Relaxed structures from a DFT study of interstitial O near the interface of amorphous Al2O3 on amorphous InGaZnO4

They can include metastable forms and reference structures, such as a clean host or a free molecule. Learned potentials proposed many of the starting structures, and made any amorphous part.

A periodic cell (Al52Ga20In20O159Zn20), relaxed in r2SCAN:
271
Lattice="11 0 0 0 11 0 0 0 25.6374" pbc="T T T"
O 7.583 9.487 0.205
O 0.289 9.913 0.235
Ga 8.307 3.76 0.307
In 2.581 3.93 0.502
Zn 6.941 0.251 0.68
Zn 3.573 0.51 0.693
O 5.725 7.181 0.659
In 9.415 9.086 1.043
Ga 5.691 5.291 1.079
O 8.998 5.313 1.122
In 3.596 7.524 1.058
O 1.402 7.72 1.121
O 5.824 3.225 1.164
In 10.975 6.138 1.191
O 3.836 5.393 1.292
O 9.081 2.644 1.582
Zn 10.975 2.873 1.621
O 3.352 9.782 1.601
O 0.424 0.96 1.739
O 3.108 2.181 1.659
Zn 1.474 9.64 1.848
O 0.959 4.416 2.161
O 5.773 0.272 2.308
O 8.805 10.603 2.445
O 9.623 7.545 2.527
Ga 5.739 2.095 2.55
O 6.401 5.52 2.867
Zn 8.467 5.797 2.981
Ga 10.381 0.291 3.084
O 4.311 7.672 3.076
Ga 2.822 1.978 3.451
Zn 8.817 2.856 3.476
O 0.395 9.714 3.495
In 4.263 9.841 3.525
O 1 6.662 3.611
O 7.137 2.051 3.757
O 4.579 2.633 3.921
Ga 1.336 4.832 3.946
Zn 5.011 4.652 3.994
Ga 10.73 7.967 3.951
O 2.858 0.299 4.136
Zn 2.831 7.07 4.145
In 7.394 10.921 4.106
O 9.377 4.49 4.276
In 6.053 7.288 4.265
O 6.096 9.348 4.334
O 1.63 2.972 4.402
O 10.081 1.464 4.471
O 3.205 5.159 4.514
O 7.944 6.831 4.992
O 2.866 8.724 5.092
Zn 1.581 10.148 5.089
Ga 5.703 2.369 5.528
O 6.184 4.168 5.537
O 8.738 10.036 5.493
Zn 0.031 3.032 5.634
O 10.658 8.095 5.75
O 0.859 4.935 5.856
O 6.781 0.981 5.988
In 8.279 4.924 5.981
O 5.083 6.748 6.09
In 2.788 4.038 6.337
In 9.696 0.582 6.456
O 4.102 2.27 6.594
In 8.686 8.193 6.577
O 4.713 10.129 6.577
Zn 0.279 6.523 6.743
O 0.715 10.759 6.734
In 3.785 8.115 6.886
O 9.643 2.685 7.001
Zn 2.5 1.07 7.15
O 1.395 2.632 7.193
O 3.436 10.359 7.306
Zn 5.644 5.355 7.374
O 9.411 6.257 7.388
O 1.686 7.675 7.643
In 6.483 10.793 7.662
O 7.397 4.445 7.824
O 7.15 8.784 7.858
Ga 0.783 9.318 7.921
O 3.973 4.488 7.992
O 8.48 0.434 8.19
In 8.053 2.563 8.529
Ga 4.389 2.7 8.544
O 6.056 1.87 8.641
O 10.101 9.036 8.648
In 0.194 3.104 8.841
Zn 8.512 5.532 9.036
O 4.158 8.346 8.958
O 3.295 1.179 9.145
O 5.884 6.121 9.26
Ga 3.781 10.2 9.259
O 1.873 9.759 9.424
O 10.935 1.164 9.571
Zn 2.205 7.594 9.597
In 6.27 8.144 9.634
O 9.393 3.82 9.674
O 5.624 10.39 9.706
O 1.675 3.921 10.024
In 9.373 10.941 10.042
Zn 1.616 0.543 10.156
O 8.299 7.059 10.246
Ga 9.963 7.9 10.152
O 4.522 3.43 10.367
Ga 4.685 5.29 10.356
O 0.46 6.91 10.404
Zn 6.078 1.237 10.533
O 8.033 1.499 10.603
O 3.209 6.437 10.757
Ga 2.873 3.021 11.189
O 9.746 9.363 11.325
In 1.181 5.325 11.622
O 2.19 1.416 11.726
In 9.166 2.838 11.745
O 3.387 9.377 11.803
O 5.897 8.506 11.94
O 5.438 5.936 12.024
Zn 7.536 6.281 11.977
Ga 4.233 7.517 11.97
O 5.216 1.214 12.226
O 10.941 3.669 12.273
O 8.112 4.536 12.405
Zn 4.984 10.331 12.43
O 2.84 4.256 12.528
O 10.111 1.047 12.75
Ga 0.929 1.273 13.043
Ga 9.799 8.946 13.126
O 8.305 7.75 13.228
Ga 2.288 9.123 13.308
Zn 4.355 4.899 13.436
O 0.55 8.28 13.419
O 3.264 7.373 13.498
Ga 5.931 2.032 13.673
O 0.579 5.615 13.657
O 7.786 2.179 13.754
Ga 6.694 8.44 13.763
O 1.535 10.755 13.899
O 5.869 3.834 14.014
Al 0.053 3.995 14.064
Al 7.745 4.061 14.061
O 6.25 10.194 14.063
O 0.983 2.514 14.346
O 9.495 9.936 14.623
Al 0.651 6.994 14.656
In 9.313 1.068 14.786
O 9.431 3.799 14.848
O 7.469 5.586 15.035
O 3.136 9.253 15.09
O 5.741 7.616 15.216
O 4.133 5.709 15.336
Al 3.658 7.525 15.318
O 5.317 1.452 15.364
O 10.217 7.247 15.63
Al 1.962 10.451 15.637
O 1.988 6.792 15.74
Al 6.187 10.936 15.669
O 3.078 3.413 15.827
Al 5.832 5.7 15.826
Al 8.65 6.498 16.047
Al 1.414 2.529 16.087
O 0.67 4.274 16.092
Al 2.458 5.062 16.08
Al 9.842 8.984 16.102
O 7.827 0.319 16.219
O 2.259 1.008 16.308
Al 4.602 2.767 16.404
O 8.189 8.249 16.362
O 0.494 9.672 16.367
O 10.537 1.875 16.477
Al 9.822 3.578 16.669
O 5.75 4.107 16.77
O 5.538 9.757 16.793
Al 6.518 8.225 16.933
O 8.076 2.811 17.241
O 8.928 5.149 17.192
O 3.969 7.675 17.289
O 6.647 6.397 17.367
Al 7.283 4.326 17.623
O 2.745 10.176 17.704
Al 7.901 1.155 17.775
O 4.306 1.944 17.924
O 2.53 5.221 17.852
Al 4.202 9.319 17.852
Al 2.646 1.064 18.145
O 1.546 2.588 18.062
Al 1.005 9.595 18.077
Al 2.741 6.886 18.331
O 10.321 3.518 18.499
O 10.184 9.102 18.525
O 6.488 0.537 18.644
Al 10.889 1.795 18.64
Al 1.158 4.316 18.631
O 1.381 7.959 18.561
O 6.747 8.507 18.713
O 0.874 0.213 18.83
O 9.325 0.817 18.756
O 0.12 5.757 18.876
Al 7.208 6.793 19.146
Al 9.461 5.054 19.21
O 7.473 4.749 19.331
O 8.946 6.844 19.328
Al 10.7 7.445 19.265
Al 5.126 1.523 19.47
O 4.558 9.353 19.635
Al 9.484 10.302 19.649
Al 6.387 9.975 19.793
O 3.344 0.902 19.888
O 3.466 6.747 19.942
O 1.876 4.254 20.34
O 0.449 1.923 20.448
O 5.956 6.395 20.35
O 6 2.809 20.451
O 8 10.176 20.509
Al 0.979 0.207 20.719
Al 4.85 7.77 20.741
Al 6.161 4.63 20.788
O 2.074 9.766 20.847
O 5.574 0.36 20.877
O 9.779 4.714 20.939
Al 3.763 10.484 20.945
O 0.114 7.484 20.994
Al 2.954 5.481 21.053
O 10.452 10.368 21.078
Al 1.302 3.008 21.475
O 6.206 8.784 21.46
O 4.381 4.577 21.628
Al 6.605 1.664 21.82
Al 0.063 5.79 21.81
Al 1.67 8.18 21.77
O 3.62 8.244 22.005
Al 7.598 9.618 22.138
O 1.832 6.287 22.153
O 8.274 2.344 22.251
O 7.197 4.859 22.301
Al 8.883 4.199 22.39
O 1.007 0.473 22.536
O 2.697 2.46 22.495
O 0.443 3.984 22.639
O 3.873 10.935 22.755
Al 4.146 3.377 22.913
Al 10.613 10.244 22.871
O 6.989 0.104 23.004
O 9.067 9.08 22.99
O 5.617 2.411 23.121
O 9.791 5.945 23.085
Al 2.478 0.859 23.311
O 0.771 8.86 23.272
O 5.034 6.432 23.605
Al 4.154 7.902 23.629
Al 6.591 5.758 23.713
Al 5.354 10.822 23.739
Al 9.288 7.466 23.765
Al 8.711 1.726 23.875
O 10.005 0.532 24.186
O 9.323 3.546 24.206
O 7.589 7.167 24.192
O 5.366 9.117 24.25
Al 0.111 3.94 24.335
O 4.06 3.476 24.68
O 2.835 8.048 24.753
O 2.167 0.533 24.973
Al 5.713 2.639 25.016
Al 1.051 8.393 25.011
O 6.712 4.612 25.103
O 5.196 0.81 25.216
O 7.5 1.955 25.174
O 1.001 5.151 25.223
O 10.275 7.662 25.23
Al 6.569 8.221 25.203
O 0.6 2.572 25.334
Al 0.459 0.739 25.501

A periodic cell (Al52Ga20In20O159Zn20), relaxed in r2SCAN:
271
Lattice="11 0 0 0 11 0 0 0 25.6374" pbc="T T T"
O 7.582 9.487 0.205
O 0.288 9.913 0.235
Ga 8.307 3.759 0.306
In 2.581 3.93 0.502
Zn 6.942 0.251 0.68
Zn 3.572 0.51 0.692
O 5.725 7.181 0.66
In 9.415 9.086 1.043
Ga 5.69 5.291 1.079
O 8.998 5.313 1.121
In 3.595 7.524 1.058
O 1.401 7.72 1.121
O 5.824 3.225 1.164
In 10.975 6.138 1.19
O 3.836 5.393 1.293
O 9.08 2.644 1.582
Zn 10.975 2.873 1.621
O 3.352 9.782 1.601
O 0.423 0.96 1.739
O 3.108 2.181 1.659
Zn 1.473 9.64 1.848
O 0.958 4.416 2.162
O 5.773 0.273 2.309
O 8.805 10.603 2.445
O 9.621 7.545 2.527
Ga 5.739 2.095 2.55
O 6.401 5.52 2.866
Zn 8.466 5.797 2.979
Ga 10.38 0.291 3.084
O 4.31 7.673 3.077
Ga 2.821 1.978 3.451
Zn 8.817 2.856 3.477
O 0.394 9.714 3.495
In 4.263 9.841 3.525
O 0.999 6.662 3.612
O 7.136 2.052 3.758
O 4.578 2.633 3.921
Ga 1.335 4.832 3.946
Zn 5.01 4.652 3.994
Ga 10.729 7.967 3.952
O 2.858 0.299 4.137
Zn 2.83 7.071 4.146
In 7.394 10.921 4.106
O 9.376 4.491 4.276
In 6.052 7.288 4.265
O 6.095 9.348 4.335
O 1.63 2.972 4.402
O 10.081 1.464 4.471
O 3.205 5.159 4.514
O 7.943 6.832 4.992
O 2.866 8.725 5.093
Zn 1.579 10.148 5.089
Ga 5.704 2.369 5.527
O 6.183 4.169 5.537
O 8.737 10.036 5.493
Zn 0.031 3.031 5.634
O 10.658 8.095 5.75
O 0.859 4.935 5.857
O 6.782 0.981 5.989
In 8.279 4.924 5.981
O 5.083 6.749 6.09
In 2.788 4.037 6.336
In 9.695 0.582 6.457
O 4.103 2.269 6.594
In 8.684 8.193 6.576
O 4.713 10.129 6.578
Zn 0.279 6.523 6.744
O 0.715 10.758 6.735
In 3.785 8.115 6.887
O 9.644 2.684 7.002
Zn 2.499 1.069 7.15
O 1.396 2.631 7.194
O 3.436 10.359 7.307
Zn 5.644 5.355 7.374
O 9.41 6.257 7.388
O 1.685 7.674 7.644
In 6.483 10.793 7.663
O 7.398 4.445 7.824
O 7.151 8.784 7.859
Ga 0.782 9.317 7.922
O 3.973 4.488 7.991
O 8.48 0.434 8.19
In 8.053 2.563 8.529
Ga 4.389 2.7 8.543
O 6.056 1.87 8.641
O 10.102 9.036 8.651
In 0.194 3.104 8.841
Zn 8.512 5.532 9.036
O 4.159 8.346 8.959
O 3.295 1.179 9.146
O 5.884 6.121 9.26
Ga 3.782 10.2 9.26
O 1.873 9.759 9.425
O 10.935 1.164 9.572
Zn 2.205 7.595 9.599
In 6.27 8.144 9.634
O 9.393 3.82 9.674
O 5.625 10.391 9.707
O 1.675 3.921 10.024
In 9.373 10.941 10.042
Zn 1.616 0.543 10.156
O 8.299 7.058 10.247
Ga 9.963 7.9 10.154
O 4.522 3.43 10.367
Ga 4.685 5.29 10.357
O 0.46 6.911 10.405
Zn 6.077 1.238 10.533
O 8.033 1.499 10.603
O 3.209 6.437 10.757
Ga 2.873 3.021 11.188
O 9.745 9.364 11.327
In 1.182 5.325 11.623
O 2.19 1.416 11.726
In 9.166 2.838 11.746
O 3.388 9.378 11.802
O 5.897 8.505 11.94
O 5.439 5.936 12.025
Zn 7.536 6.281 11.977
Ga 4.234 7.517 11.97
O 5.216 1.213 12.227
O 10.94 3.669 12.273
O 8.112 4.535 12.404
Zn 4.986 10.33 12.428
O 2.841 4.256 12.527
O 10.112 1.046 12.751
Ga 0.93 1.273 13.043
Ga 9.799 8.947 13.128
O 8.306 7.75 13.229
Ga 2.288 9.124 13.307
Zn 4.355 4.898 13.436
O 0.55 8.28 13.419
O 3.263 7.374 13.498
Ga 5.931 2.032 13.674
O 0.579 5.616 13.658
O 7.786 2.179 13.754
Ga 6.695 8.44 13.764
O 1.536 10.755 13.898
O 5.87 3.833 14.014
Al 0.053 3.995 14.065
Al 7.746 4.061 14.061
O 6.251 10.194 14.063
O 0.983 2.514 14.345
O 9.496 9.936 14.626
Al 0.651 6.995 14.657
In 9.313 1.067 14.786
O 9.431 3.799 14.848
O 7.469 5.586 15.035
O 3.138 9.254 15.09
O 5.74 7.617 15.216
O 4.133 5.709 15.335
Al 3.658 7.525 15.318
O 5.317 1.452 15.364
O 10.218 7.247 15.631
Al 1.964 10.452 15.636
O 1.989 6.793 15.741
Al 6.187 10.936 15.669
O 3.078 3.414 15.827
Al 5.832 5.7 15.826
Al 8.65 6.498 16.046
Al 1.414 2.53 16.087
O 0.67 4.274 16.091
Al 2.458 5.062 16.08
Al 9.843 8.984 16.108
O 7.827 0.32 16.219
O 2.26 1.008 16.308
Al 4.602 2.767 16.404
O 8.189 8.248 16.362
O 0.496 9.672 16.366
O 10.537 1.875 16.477
Al 9.822 3.578 16.669
O 5.75 4.107 16.769
O 5.539 9.757 16.793
Al 6.518 8.225 16.933
O 8.076 2.812 17.241
O 8.928 5.15 17.192
O 3.969 7.675 17.289
O 6.646 6.397 17.367
Al 7.282 4.326 17.623
O 2.747 10.177 17.704
Al 7.901 1.156 17.775
O 4.306 1.945 17.924
O 2.53 5.222 17.852
Al 4.203 9.319 17.852
Al 2.646 1.065 18.145
O 1.546 2.588 18.061
Al 1.007 9.596 18.076
Al 2.741 6.886 18.331
O 10.321 3.519 18.499
O 10.182 9.102 18.519
O 6.488 0.537 18.644
Al 10.889 1.795 18.64
Al 1.158 4.316 18.631
O 1.381 7.96 18.561
O 6.747 8.507 18.714
O 0.874 0.212 18.83
O 9.325 0.817 18.755
O 0.12 5.758 18.875
Al 7.207 6.793 19.147
Al 9.461 5.055 19.21
O 7.473 4.75 19.331
O 8.946 6.845 19.328
Al 10.7 7.446 19.264
Al 5.126 1.523 19.47
O 4.558 9.353 19.635
Al 9.484 10.302 19.647
Al 6.387 9.976 19.793
O 3.344 0.903 19.887
O 3.466 6.747 19.942
O 1.875 4.254 20.34
O 0.449 1.923 20.448
O 5.955 6.395 20.351
O 6 2.81 20.451
O 8.001 10.176 20.509
Al 0.979 0.207 20.719
Al 4.85 7.77 20.741
Al 6.161 4.63 20.789
O 2.075 9.767 20.847
O 5.574 0.361 20.877
O 9.779 4.715 20.939
Al 3.763 10.485 20.945
O 0.114 7.485 20.992
Al 2.954 5.482 21.053
O 10.453 10.366 21.076
Al 1.301 3.008 21.475
O 6.206 8.784 21.461
O 4.381 4.577 21.628
Al 6.605 1.665 21.82
Al 0.063 5.791 21.809
Al 1.67 8.18 21.77
O 3.62 8.243 22.006
Al 7.598 9.618 22.138
O 1.831 6.287 22.153
O 8.274 2.344 22.251
O 7.197 4.859 22.301
Al 8.883 4.199 22.389
O 1.006 0.473 22.536
O 2.696 2.46 22.494
O 0.442 3.984 22.638
O 3.873 10.935 22.755
Al 4.145 3.377 22.913
Al 10.613 10.244 22.87
O 6.989 0.104 23.005
O 9.067 9.08 22.989
O 5.616 2.411 23.121
O 9.791 5.946 23.085
Al 2.478 0.859 23.311
O 0.77 8.859 23.271
O 5.034 6.432 23.605
Al 4.154 7.902 23.63
Al 6.591 5.758 23.713
Al 5.354 10.822 23.74
Al 9.288 7.466 23.765
Al 8.71 1.726 23.875
O 10.005 0.532 24.186
O 9.322 3.546 24.206
O 7.589 7.167 24.192
O 5.365 9.117 24.25
Al 0.11 3.94 24.335
O 4.059 3.476 24.68
O 2.834 8.049 24.754
O 2.166 0.532 24.973
Al 5.712 2.64 25.016
Al 1.05 8.393 25.01
O 6.711 4.612 25.104
O 5.196 0.81 25.216
O 7.5 1.955 25.173
O 1 5.151 25.223
O 10.274 7.662 25.23
Al 6.568 8.222 25.203
O 0.599 2.571 25.334
Al 0.458 0.739 25.501

A periodic cell (Al52Ga20In20O159Zn20), relaxed in r2SCAN:
271
Lattice="11 0 0 0 11 0 0 0 25.6374" pbc="T T T"
O 7.589 9.493 0.22
Ga 8.304 3.772 0.318
O 0.296 9.926 0.253
In 2.576 3.962 0.482
Zn 6.946 0.261 0.675
Zn 3.555 0.536 0.678
O 5.729 7.19 0.66
In 3.597 7.536 1.043
Ga 5.692 5.303 1.083
O 8.996 5.332 1.119
O 1.407 7.738 1.137
In 9.425 9.1 1.065
O 5.84 3.226 1.181
In 10.978 6.157 1.203
O 3.838 5.406 1.302
O 3.389 9.769 1.526
O 3.108 2.226 1.615
O 9.069 2.664 1.602
Zn 10.969 2.893 1.63
O 0.398 0.976 1.742
Zn 1.506 9.685 1.872
O 0.959 4.439 2.166
O 5.813 0.279 2.337
O 9.631 7.556 2.548
O 8.809 10.599 2.486
Ga 5.765 2.109 2.578
O 6.388 5.539 2.872
Zn 8.461 5.817 2.975
Ga 10.395 0.287 3.111
O 4.301 7.698 3.071
Ga 2.795 2.021 3.399
Zn 8.833 2.857 3.502
O 0.413 9.717 3.521
In 4.274 9.873 3.468
O 0.992 6.665 3.645
O 2.738 0.265 3.829
O 7.14 2.072 3.815
O 4.559 2.626 3.922
Zn 4.988 4.662 3.987
Ga 1.334 4.831 3.964
Ga 10.743 7.993 3.974
Zn 2.822 7.085 4.136
In 7.365 10.921 4.125
O 9.379 4.516 4.271
In 6.025 7.306 4.274
O 1.599 2.972 4.38
O 6.025 9.373 4.436
O 10.082 1.464 4.494
O 3.198 5.175 4.554
O 7.922 6.858 4.985
O 2.888 8.693 5.144
Zn 1.708 10.212 5.106
Ga 5.682 2.416 5.536
O 6.2 4.21 5.509
O 8.695 10.062 5.528
Zn 0.078 3.014 5.669
O 10.633 8.113 5.782
O 0.857 4.949 5.886
O 6.6 0.917 5.978
In 8.272 4.943 5.962
O 5.083 6.745 6.112
O 3.694 10.943 6.21
In 9.736 0.565 6.471
In 2.796 4.205 6.469
In 8.645 8.202 6.569
O 4.153 2.557 6.662
O 0.736 10.756 6.726
Zn 0.229 6.523 6.753
In 3.768 8.066 6.932
O 9.687 2.66 7.029
Zn 2.523 1.141 7.135
O 1.44 2.7 7.234
O 4.364 10.145 7.247
Zn 5.682 5.363 7.375
O 9.363 6.27 7.396
O 1.682 7.64 7.648
In 6.487 10.789 7.68
O 7.403 4.402 7.8
O 7.093 8.777 7.838
Ga 0.762 9.286 7.866
O 8.484 0.427 8.189
O 3.99 4.632 8.175
In 8.073 2.551 8.541
Ga 4.424 2.722 8.576
O 6.073 1.856 8.674
O 10.109 9.044 8.662
In 0.188 3.107 8.866
O 3.344 1.083 9.012
Zn 8.452 5.531 9.043
O 4.179 8.295 9.016
Ga 3.873 10.176 9.213
O 5.971 6.109 9.267
O 1.955 9.76 9.289
O 10.972 1.142 9.546
Zn 2.193 7.631 9.626
O 9.385 3.831 9.685
In 6.308 8.136 9.671
O 5.69 10.358 9.777
O 1.676 3.927 10.037
Zn 1.672 0.517 10.085
In 9.4 10.947 10.054
Ga 4.62 5.282 10.21
Ga 9.961 7.904 10.165
O 8.302 7.07 10.258
O 4.5 3.392 10.391
O 0.461 6.928 10.416
Zn 6.112 1.224 10.565
O 8.059 1.499 10.605
O 3.174 6.41 10.745
Ga 2.85 3.036 11.23
O 9.751 9.365 11.337
In 1.175 5.338 11.633
O 2.187 1.397 11.676
In 9.169 2.843 11.761
O 3.381 9.346 11.782
O 5.411 5.896 11.954
Zn 7.489 6.263 11.97
Ga 4.231 7.473 11.952
O 5.896 8.467 11.963
O 5.216 1.189 12.236
O 10.958 3.65 12.274
O 8.119 4.539 12.411
Zn 4.988 10.298 12.411
O 2.809 4.248 12.578
O 10.113 1.03 12.733
Ga 0.933 1.255 13.012
Ga 9.796 8.934 13.139
O 8.307 7.737 13.232
Ga 2.295 9.102 13.297
Zn 4.377 4.891 13.399
O 0.551 8.273 13.424
O 3.268 7.354 13.488
Ga 5.934 2.018 13.676
O 7.79 2.168 13.744
O 0.536 5.618 13.652
Ga 6.7 8.428 13.774
O 1.554 10.746 13.874
O 5.875 3.823 14.008
Al 0.066 3.981 14.073
Al 7.749 4.052 14.063
O 6.254 10.182 14.062
O 0.979 2.479 14.336
O 9.502 9.93 14.634
Al 0.643 6.987 14.663
In 9.322 1.06 14.78
O 9.433 3.775 14.845
O 7.471 5.575 15.038
O 3.138 9.237 15.082
O 5.739 7.603 15.219
O 4.137 5.694 15.326
Al 3.66 7.509 15.31
O 5.324 1.443 15.367
O 10.221 7.245 15.649
Al 1.966 10.444 15.615
O 1.991 6.776 15.73
Al 6.192 10.925 15.667
O 3.082 3.396 15.824
Al 5.832 5.688 15.825
Al 8.649 6.494 16.048
Al 1.42 2.514 16.077
O 0.676 4.26 16.057
Al 2.467 5.047 16.069
Al 9.844 8.983 16.126
O 7.83 0.316 16.217
O 2.264 0.992 16.303
Al 4.606 2.756 16.404
O 8.184 8.244 16.357
O 0.506 9.668 16.357
O 10.542 1.866 16.481
Al 9.819 3.566 16.666
O 5.752 4.097 16.769
O 5.54 9.748 16.792
Al 6.515 8.214 16.933
O 8.078 2.807 17.242
O 8.933 5.142 17.189
O 3.969 7.665 17.286
O 6.65 6.385 17.367
Al 7.284 4.323 17.623
O 2.754 10.17 17.71
Al 7.901 1.15 17.774
O 2.527 5.212 17.844
O 4.309 1.936 17.925
Al 4.207 9.308 17.852
Al 2.65 1.055 18.142
O 1.551 2.582 18.053
Al 1.016 9.593 18.067
Al 2.74 6.876 18.326
O 10.328 3.515 18.494
O 10.179 9.098 18.498
O 6.489 0.531 18.645
Al 10.891 1.788 18.629
Al 1.164 4.306 18.637
O 1.38 7.954 18.554
O 6.746 8.498 18.712
O 0.874 0.206 18.824
O 9.326 0.812 18.752
O 0.127 5.751 18.879
Al 7.21 6.786 19.146
Al 9.466 5.05 19.207
O 7.477 4.745 19.332
O 8.951 6.841 19.319
Al 10.704 7.441 19.257
Al 5.127 1.517 19.472
O 4.561 9.347 19.636
Al 9.486 10.295 19.64
Al 6.388 9.969 19.793
O 3.344 0.897 19.89
O 3.466 6.741 19.938
O 1.88 4.247 20.342
O 5.957 6.391 20.349
O 0.451 1.922 20.439
O 6 2.805 20.453
O 8.003 10.169 20.506
Al 0.979 0.206 20.712
Al 4.851 7.766 20.739
Al 6.161 4.627 20.791
O 2.074 9.765 20.848
O 5.574 0.355 20.878
O 9.776 4.719 20.939
Al 3.764 10.479 20.947
O 0.113 7.489 20.988
Al 2.954 5.479 21.054
O 10.455 10.361 21.069
Al 1.297 3.004 21.477
O 6.208 8.779 21.46
O 4.383 4.577 21.629
Al 6.606 1.661 21.823
Al 0.06 5.795 21.808
Al 1.667 8.182 21.774
O 3.622 8.245 22.002
O 1.828 6.287 22.149
Al 7.597 9.617 22.137
O 8.274 2.345 22.253
O 7.197 4.86 22.305
Al 8.881 4.2 22.39
O 1.001 0.479 22.527
O 2.696 2.464 22.498
O 0.435 3.982 22.639
O 3.87 10.936 22.76
Al 4.149 3.377 22.913
Al 10.611 10.248 22.867
O 6.987 0.103 23.004
O 9.067 9.085 22.991
O 5.617 2.405 23.125
O 9.796 5.954 23.089
Al 2.471 0.862 23.306
O 0.767 8.866 23.276
O 5.036 6.438 23.604
Al 4.155 7.907 23.627
Al 6.592 5.764 23.717
Al 5.352 10.829 23.744
Al 9.293 7.473 23.773
Al 8.713 1.735 23.879
O 10.004 0.537 24.186
O 9.313 3.558 24.209
O 7.592 7.172 24.196
Al 0.1 3.954 24.336
O 5.368 9.123 24.252
O 4.07 3.493 24.678
O 2.826 8.039 24.74
O 2.15 0.55 24.966
Al 5.715 2.649 25.024
Al 1.051 8.408 25.023
O 6.707 4.616 25.11
O 5.199 0.817 25.225
O 7.503 1.959 25.178
O 0.993 5.168 25.22
O 10.276 7.676 25.241
Al 6.575 8.232 25.206
O 0.579 2.587 25.34
Al 0.445 0.752 25.508
